| formula | method | spacing [Å] |
|---|---|---|
| Pb(001) on Sr-ended SrMoO3(001) (cubic perovskite structure) | r2SCAN+rVV10 | 3.22 |
| rock salt-type LiF(001) covered by Au(111) | r2SCAN+rVV10 | 2.98 |
| SiO2(0001) (quartz type) covered by Sn(100) | r2SCAN+rVV10 | 3.42 |